- RbHg2InS4 in I222: r²SCAN+rVV10 hole effective mass along [010] 1.4 m_0, hole mass along the a-axis 2.0 m_0, hole effective mass along [001] 6.1 m_0
- Rh2Ir3Pt2 in Cmmm: r²SCAN average Bader charge of Rh 0.18 e, average Bader charge of Ir 0.00 e, average Bader charge of Pt -0.18 e
- Y2Ir2ZnAl in Ibam: r²SCAN principal component of the electric field gradient at the aluminum site -1.25 ×10²¹ V/m², asymmetry parameter η of the Al EFG tensor 0.77, absolute value of eQV_zz/h at the aluminum nucleus 4.43 MHz, highest pure quadrupole resonance frequency of aluminum 1.22 MHz
- BaSrGa2Al2 in P4mm: r²SCAN ρλ along the worst axis 250 ×10⁻¹⁶ Ω m²